r2SCAN+rVV10 gives the band of the C-C stretch of CH bonded to two C, Mo and Pt (mixed with the bend of CH bonded to two C and three Mo; skeletal bend at CH bonded to two C and three Mo; the lower in wavenumber of 2 such; one mode per cell) at the reacting site after the step Pt(MeCp)Me3 → Pt(MeCp)Me2* + Me* on bare Mo(110) (1.1 nm² cell) (remark: other bonds also changed, which the equation doesn't show; the product may have lower forms) an average length of the bonds undergoing the stretching vibration of 1.565 Å, a Cartesian spring constant between the bonded atoms along the internuclear axis of 8.2 eV/Å² and an assigned motion's contribution to the vibrational band of 28 %. ωB97M-V without VV10//ωB97X-D3(BJ) gives gaseous BMe2(NiPr2) (name: (diisopropylamino)dimethylborane) a permanent dipole moment (PDM) of 1.37 D. r2SCAN+rVV10 gives an adsorbed Bi2 cluster on fully H-capped 4H-SiC(0001) (one Si–H bond per top-layer Si) (most stable three-dimensional or standing geometry) a closest Bi···Bi contact within the cluster of 2.67 Å, a distance to the nearest surface H atom of 3.26 Å, a cluster charge by Bader (QTAIM) partitioning of 0.02 e, a net Hirshfeld spin moment of the cluster of 0.0 μ_B and an adhesion energy relative to the free cluster frozen in its supported geometry (positive = bound) of 0.19 eV. LAK on r2SCAN geometries gives an In atom (bonded to 5 O; 3.87 Å from the defect) at an O vacancy holding one H (charge -1; as H on metal; the missing O was bonded to 3 Ga; nearest metals Ga at 1.6 Å, In at 2.2 Å, Ga at 2.3 Å, Ga at 2.9 Å and Ga at 3.4 Å) in amorphous In-Ga oxide (In:Ga = 1:2) (remark: such values missed their lab check, which had only other elements; a learned potential made the glass; metals trap two of the electrons, and in HSE06 such forms are almost never as stable as charge +1; the sign means little, as η is near 1) a ¹¹⁵In quadrupolar coupling constant C_Q of 308 MHz.